First-principles data

Formula  Space group  Theory  Cell volume per atom [A^3/atom]
ordered Ge0.75Si0.25O2  P2/m, #10  GGA-PBEsol  9.0